{"compound": "water-solvated SiH(GeH₃)₂-SiH₃", "system": "prior to attack on the bond marked by the dash", "method": "B3LYP-D4/C-PCM", "Si-Si distance (bond to the leaving group) [Å]": 2.343}
{"compound": "second intermediate in the aqueous oxidation of the Si-Si bond of SiH(SiH3)F-SiH3 (a cluster model of silicon) by HO2⁻", "system": "3 further explicit waters, etchant at 1 mol/L, multistep oxidation; at this point: with the bond whole", "method": "B3LYP-D4/C-PCM", "Si-Si distance (bond to the leaving group) [Å]": 2.275}